Simulation summary

compound; case; method; remark; ns(defect) − ns(no defect) within the same atom's sphere
non-crystalline InGaZnO4 formed by cooling at 270 kelvin per picosecond; "Zn atom (with a share of the trapped electrons; neighbours O at 2.02, 2.04 and 2.19 Å; nearest metal Ga at 2.64 Å; 1.73 Å from the defect) at an O vacancy (charge 0; the missing O was bonded to 1 In, 2 Ga and 1 Zn; nearest metals Ga at 1.5 Å, Zn at 1.7 Å, Ga at 2.4 Å, In at 2.5 Å and In at 3.5 Å)"; DFT (r2SCAN); a learned potential made the glass; 0.05